DFT results

La3S6Sc in P3m1
functional: r2SCAN+SOC
mh* (harmonic average over directions): 0.621 m0